First-principles data

At the r²SCAN+rVV10 level, the reaction Si-H* + Hf(MeCp)2Me(OMe) → Si-Hf(MeCp)2(OMe)* + CH4 (Hf(MeCp)2Me(OMe) = methoxo(methyl)bis(methylcyclopentadienyl)hafnium) on (110) face of silicon in which every outermost atom carries one hydrogen atom (cell footprint 1.25 nm²) shows a newly formed Hf-Si bond length in the product of 3.04 Å.